{"compound": "MgHf₂Pt₄Zn (101̄0) surface", "space_group": "R3̄m, No. 166", "system": "t_film = 3.9 Å", "method": "HISS", "computed energy gap [eV]": 0.00}
{"compound": "Au₄In₃SbO₈", "space_group": "R3̄m, No. 166", "method": "GGA-PBEsol", "formation energy per atom [eV/atom]": -0.95}
{"compound": "Bi₂IBr₅", "space_group": "P1, No. 1", "method": "r2SCAN+D3(BJ)", "mean I–neighbor distance (2 nearest neighbors) [Å]": 3.054}
{"compound": "Y3As2Bi", "space_group": "P-3m1", "system": "(10-10) surface, 3.6 Å film", "method": "r²SCAN", "work function Φ [eV]": 3.83}
{"compound": "Fe₂CoPt", "space_group": "I4̄m2, No. 119", "method": "GGA-PBEsol", "density of electronic states g(E) within roughly 0.2 eV on either side of the Fermi level [states/eV per atom]": 0.955, "average band velocity magnitude at E_F [10⁵ m/s]": 2.892, "spin polarization around the Fermi energy [%]": -46.99, "G_VRH [GPa]": 68.21, "Young's modulus E in the Hill approximation [GPa]": 185.0, "elastic stiffness c11 [GPa]": 262.4}
{"compound": "Cd₅S₃Te₂", "space_group": "Cm, No. 8", "system": "antimony substitutional on tellurium (SbTe), 1 out of 6", "method": "LDA", "remark": "doubtful: it includes the strain energy of another functional's geometry", "ΔE_sub [eV]": 1.43}
{"compound": "MgAg₂TiS₄ (100) surface", "space_group": "I4̄, No. 82", "system": "t_film = 14.1 Å", "method": "GGA-PBEsol", "E_surf [J m⁻²]": 0.47}
{"compound": "Zn₄S₃Te", "space_group": "Amm2, No. 38", "system": "antimony substitutional on tellurium (SbTe), 1 out of 4", "method": "SOGGA", "remark": "doubtful", "cell spin magnetic moment [μB]": 0.258, "maximum local spin moment [μB]": 0.050}